{"compound": "rhombohedral Hf2Ti2CN3", "space_group": "R-3m", "method": "PET-OMat-S (machine-learned potential)", "formation energy per atom [eV/atom]": -1.58}
{"compound": "monoclinic LiCa4GaAs4", "space_group": "Cm", "system": "neutral interstitial Li (Li_i), 30-atom cell, chemical potentials of the pure elements", "method": "PW91", "remark": "doubtful: it includes the strain energy of another functional's geometry", "formation energy E_f [eV]": -0.47}
{"compound": "W3MoSe4Te4", "space_group": "Cm", "system": "Sb substituting for Te (site 1 of 4), 12.5% Sb", "method": "HSE06 hybrid DFT", "calculated largest gap near EF [eV]": 0.893, "calculated E_gap (HOMO-LUMO) [eV]": 0.000}
{"compound": "tetragonal K2NiO2", "space_group": "I4/mmm", "system": "-1% biaxial strain in the (001) plane", "method": "r2SCAN meta-GGA", "highest spin moment of any atom [Bohr magnetons]": 1.371}